{"compound": "InScAlN3", "space_group": "P3m1", "system": "on the lattice of InGaAlN3", "method": "r2SCAN", "hole effective mass mh* harmonically averaged over directions [m0]": 0.656}